formula	case	functional	remark	M_tot per dopant [μ_B]	Ta magnetic moment [μ_B]	local magnetic moment on the neighbors of Ta [μ_B]
rutile GeO2:Ta (P42/mnm) with Ta_Ge on 6.25% of Ge sites, 2.2×10²¹ cm⁻³	neutral dopants arranged periodically, fixed undoped r2SCAN cell, without spin-orbit interaction	HSE06 on r2SCAN geometries	not checked against measurements	1	0.72	-0.06